Computed values

Within r2SCAN, triclinic In5La5O24Sr4Ta2 (P-1) is found to have a formation enthalpy of -2.97 eV/atom.

rhombohedral Bi2HgIr7Rh2Sn8 (R-3m) was studied in r2SCAN, where its volume per atom equals 20.8 A^3/atom.

Interstitial H in RhPSe (P213) was studied in the study of a defect (r2SCAN+rVV10, against HSE06's band edges), where its ΔH_f of the defect at E_F = E_VBM + E_g/2 in its most favorable growth limit equals 1.74 eV.

Within r2SCAN, tetragonal Ag2F5H4I4Rb3 (P-42m) is found to have a computed smallest direct gap of 3.03 eV and a computed energy gap including spin-orbit interaction of 2.81 eV.

Within HSE06, MgIr2S4 (Fd-3m) is found to have a computed smallest direct gap of 2.26 eV and a computed energy gap including spin-orbit interaction of 2.24 eV.

InGa3Te4 (Pm) was studied in r2SCAN+rVV10, where its magnetic moment per atom equals 0.00 μ_B/atom.

tetragonal N4Ni14RuZn5 (P4/m) was studied in r2SCAN, where its shear modulus μ equals 73 GPa and its Young's modulus of elasticity equals 196 GPa.

orthorhombic NbO4Rh (001) (Pbcn) was studied in r2SCAN, where its specific surface energy equals 1.33 J/m^2.

triclinic Al4Se11Si2Te3Tl8 (P1) was studied in r2SCAN+rVV10, where its volume per atom equals 29.5 A^3/atom.

Within r2SCAN+rVV10, rhombohedral Zn (zinc metal) (R-3m) is found to have an elongation of the crystal's equilibrium form of 1, a Wulff shape flatness of 1.52, a fractional area of the dominant set of symmetry-equivalent faces on the Wulff polyhedron of 35 %, a mean surface energy of the equilibrium morphology of 0.83 J/m^2, a 5 nm particle formation energy of 0.107 eV/atom and a particle sphericity from the Wulff construction of 0.89. Experimentally, Zn (phase not stated) has a mean surface energy of 0.868 J/m² (at melting point, in argon, zero creep).

The (0001) surface of RhPb (P6/mmm) (sites: 1) was studied in RPA, on RPBE's structures, where its RPA adsorption energy of O equals 0.58 eV, its ΔE_ads of OH at the RPA level equals -0.09 eV and its adsorption energy difference (O minus OH) in the random phase approximation equals 0.67 eV.

Within r2SCAN+U, Ti2TcO6 (P42/mnm) is found to have a volume per atom of 10.7 A^3/atom.

Within r2SCAN, orthorhombic Al6CsKN4O4 (C222) is found to have a shear modulus μ of 60 GPa and a Young's modulus of elasticity of 155 GPa.

Within HSE06, triclinic Al7Mn3SnTe16Tl (P1) is found to have a volume per atom of 33.5 A^3/atom.

Within r2SCAN, Nb16Al7C8P (P-6m2) is found to have a formation enthalpy of -0.59 eV/atom.

Ti3Sn2O8 (Pbam) was studied in HSE06, where its computed band gap E_g equals 2.59 eV.

Ho14Si4As13 (P-3m1) (compare: mixture) was studied in LDA against the same mixture relaxed again, where its LDA energy relative to the mixture of competing phases equals 31 meV per atom.

Within r2SCAN, Hf3ZrTi5 (P-62m) is found to have a shear modulus μ of 63 GPa and a Young's modulus of elasticity of 156 GPa.

Hf8HgZn2C6Bi (P21/m) was studied in r2SCAN, where its theoretical density equals 12.15 g/cm³, its formation energy with respect to competing phases equals 27 meV per atom, its cohesive energy of the solid equals 6.49 eV/atom and its N(E_F) equals 0.22 per eV per atom.

Within r2SCAN+D4, rhombohedral GaSe3Th (R-3) is found to have a volume per atom of 29.7 A^3/atom.

Within r2SCAN, orthorhombic BaNi2P4 (Cccm) is found to have a compression modulus of 104 GPa.

orthorhombic B2LaO6Y (Pmn2_1) was studied in HSE06, where its computed smallest direct gap equals 6.51 eV.

rhombohedral KTe8W6 (10-11) (R-3) was studied in r2SCAN (remark: on (10−11), C next to W, H to Te and W), where its r2SCAN dissociative adsorption energy of CH4 (adjacent fragments) equals 0.87 eV.

Within HSE06+D3, TlCd2InO2(OH)4F2 (P1) is found to have a computed smallest direct gap of 3.00 eV, a computed energy gap including spin-orbit interaction of 2.81 eV, a theoretical density of 6.51 g/cm³ and a formation energy with respect to competing phases of 11 meV per atom.

Within r2SCAN, cubic Ga3Ni3Si4 (Im-3m) is found to have a compression modulus of 143 GPa.

Ta2CoIr3 (I41md) was studied in r2SCAN, where its theoretical density equals 18.84 g/cm³, its formation energy with respect to competing phases equals -1 meV per atom, its cohesive energy of the solid equals 7.58 eV/atom and its N(E_F) equals 0.42 per eV per atom.

hexagonal KMn6O18Sr5 (P6_3/mcm) was studied in r2SCAN+U, where its volume per atom equals 11.8 A^3/atom.

Within r2SCAN, ScSnSbO6 (P42nm) is found to have a shear modulus μ of 101 GPa and a Young's modulus of elasticity of 259 GPa.

Within r2SCAN, tetragonal Mn2Pb (I4/mmm) is found to have a magnetic moment per atom of 0.00 μ_B/atom.

Cs2LiAlAsP (C2/m) was studied in HSE06, where its computed smallest direct gap equals 2.34 eV and its computed energy gap including spin-orbit interaction equals 2.18 eV.

The (110) face of tetragonal NiTa2O6 (nickel tantalate) (P4_2/mnm) (slab: large) was studied in RPBE, where its *CO adsorption energy ΔE from RPBE equals -0.50 eV.

Within r2SCANh, monoclinic LiMo2O8Pr (P2/c) (remark: 4f levels left out) is found to have a computed smallest direct gap of 4.27 eV and a computed energy gap including spin-orbit interaction of 4.25 eV.